r2SCAN+D3(BJ) run on delafossite ScCuO2 (R-3m, rhombohedral) finished: electron band mass = 0.68 m₀